{"formula": "orthorhombic Mo2C (molybdenum hemicarbide)", "sg": "Pbcn, #60", "case": "B diffusing interstitially", "xc": "DFT-r2SCAN", "remark": "not checked against measurements", "migration barrier for diffusion in three dimensions (without zero-point energy) [eV]": 2.81, "migration barrier for diffusion in three dimensions (with zero-point energy) [eV]": 2.79}
{"formula": "tetragonal IrO2 (iridium(IV) oxide)", "sg": "P42/mnm, #136", "case": "N diffusing interstitially, in its equilibrium configuration N kicks out a host O atom and occupies its site", "xc": "DFT-r2SCAN", "remark": "not checked against measurements", "migration barrier for diffusion in three dimensions (without zero-point energy) [eV]": 2.40, "migration barrier for diffusion in three dimensions (with zero-point energy) [eV]": 2.33}
{"formula": "orthorhombic NiSi (nickel monosilicide)", "sg": "Pnma, #62", "case": "P diffusing interstitially, in its equilibrium configuration P kicks out a host Si atom and occupies its site", "xc": "PBEsol on rescaled r2SCAN geometries", "remark": "not checked against measurements; the lowest interstitial has a host atom off its site, which may take a high barrier to reach; in the undisturbed crystal it would dissolve less, bind to vacancies much more strongly and perhaps move faster; reaching this path from the most stable site may cost more", "migration barrier for diffusion in three dimensions (without zero-point energy) [eV]": 1.78, "migration barrier for diffusion in three dimensions (with zero-point energy from r2SCAN) [eV]": 1.76}
{"formula": "orthorhombic TiSi2 (titanium disilicide)", "sg": "Cmcm, #63", "case": "Br diffusing interstitially, in its equilibrium configuration Br kicks out a host Si atom and occupies its site", "xc": "DFT-r2SCAN", "remark": "not checked against measurements; the lowest interstitial has a host atom off its site, which may take a high barrier to reach; the small cell strains the saddle, raising its energy; the barrier for three-dimensional diffusion is at rougher settings; one hop wasn't confirmed by a DFT saddle, so a barrier may be higher; a lower path may have been missed; reaching this path from the most stable site may cost more", "migration barrier for diffusion in three dimensions (without zero-point energy) [eV]": 2.13, "migration barrier for diffusion in three dimensions (with zero-point energy) [eV]": 2.13}
{"formula": "cubic Al1 Mo3", "sg": "Pm-3n, #223", "case": "He diffusing interstitially", "xc": "r2SCAN+rVV10 on rescaled r2SCAN geometries", "remark": "not checked against measurements", "migration barrier for diffusion in three dimensions (without zero-point energy) [eV]": 0.22, "migration barrier for diffusion in three dimensions (with zero-point energy from r2SCAN) [eV]": 0.21}
{"formula": "V2N", "sg": "P-31m", "case": "B migration by the interstitial mechanism", "xc": "r2SCAN+rVV10 on rescaled r2SCAN geometries", "remark": "not checked against measurements; the lowest interstitial has a host atom off its site, which may take a high barrier to reach; in the undisturbed crystal it would dissolve less, bind to vacancies more strongly and perhaps move faster", "migration barrier for diffusion in three dimensions (without zero-point energy) [eV]": 2.71, "migration barrier for diffusion in three dimensions (with zero-point energy from r2SCAN) [eV]": 2.70}
{"formula": "cubic Ru1 Ti1", "sg": "Pm-3m, #221", "case": "F diffusing interstitially", "xc": "RPBE on rescaled r2SCAN geometries", "remark": "not checked against measurements", "migration barrier for diffusion in three dimensions (without zero-point energy) [eV]": 0.45, "migration barrier for diffusion in three dimensions (with zero-point energy from r2SCAN) [eV]": 0.45}
{"formula": "hexagonal ZrB2 (zirconium boride)", "sg": "P6/mmm, #191", "case": "F diffusing interstitially", "xc": "PBEsol on rescaled r2SCAN geometries", "remark": "not checked against measurements", "migration barrier for diffusion in three dimensions (without zero-point energy) [eV]": 1.49, "migration barrier for diffusion in three dimensions (with zero-point energy from r2SCAN) [eV]": 1.45}